Within r²SCAN, an O atom (bonded to 2 In and 1 Ga; 3.09 Å from the defect) at interstitial H (charge +1; as a hydroxyl; nearest metals Zn at 2.6 Å, Ga at 2.6 Å, Zn at 2.7 Å, In at 2.8 Å and In at 3.2 Å) in a-InGaZnO4 cooled at a rate of 3 × 10¹² K/s (remark: such values missed their lab check; a learned potential made the glass; includes a lasting rearrangement of the glass) is found to have a nuclear quadrupole coupling constant C_Q of ¹⁷O of 4.81 MHz and a quadrupolar asymmetry parameter ηQ of 0.28.